Crystal & Space group & Case & Functional & Remark & Result \\
\hline
reaction of Si(NH$_{2}$)$_{2}$(OH)-NH$_{2}$ (cluster model of silicon nitride) with HO$_{2}$⁻ in water that cleaves the Si-N bond of the cluster while leaving the O-O bond of HO$_{2}$⁻ intact & - & extra explicit waters: 3, etchant: 1 M, mechanism: associative & r2SCAN-D4/SMD//B3LYP-D4 & this method missed its lab check; ωB97M-V's Si-N barriers are far below those from measured etch rates & Gibbs free energy barrier at 25 °C (largest rise from the reactants or any preceding minimum) 39.2 kJ/mol; per-bond log10 TST rate (rate in s⁻¹) for 1 M etchant at T = 25 °C 5.9 \\
aqueous cleavage of the Si-N bond of Si(OSi(OH)3)(OH)2-NHSiH3 (a cluster model of nitride with silica on it) by H2PO4⁻ & - & extra explicit waters: 3, etchant: 1 M, mechanism: associative & LC-ωPBE-D3(BJ)/SMD//B3LYP-D4 & this method missed its lab check; ωB97M-V's Si-N barriers are far below those from measured etch rates & Gibbs free energy barrier at 25 °C (largest rise from the reactants or any preceding minimum) 44.8 kJ/mol; per-bond log10 TST rate (rate in s⁻¹) for 1 M etchant at T = 25 °C 4.9 \\
rhombohedral BaTiO3 & R3m & Pb on Ba's site & DD-RSH-CAM & a further charge may be stable & q$_{max}$ (stable charge states) 2 e; lowest stable charge state q 0.00 e \\
amorphous In-Ga-Zn oxide (In:Ga:Zn = 2:1:1) & - & O atom (bonded to 3 In and 1 Zn; 3.48 Å from the defect) at an O vacancy with one H 2.1 Å away (charge -1; as H on metal; the missing O was bonded to 2 In and 1 Ga; the metals nearest to the vacant site are Ga at 1.5 Å, In at 1.7 Å, In at 2.3 Å, Ga at 3.8 Å and In at 3.9 Å) & DFT-r2SCAN & such values missed their lab check; a learned potential made the glass; metals trap two of the electrons, and in HSE06 such forms are almost never as stable as charge +1 & ¹⁷O NMR quadrupolar coupling parameter C_Q -2.05 MHz; quadrupolar asymmetry parameter η$_{Q}$ 0.74 \\